Formula  Symmetry  Theory  Bulk resistivity times mean free path along the axis where the product is largest [×10⁻¹⁶ Ω m²]  Current spin polarization [%]
TiCo6P4  P-6m2, No. 187  r2SCAN  51.6  97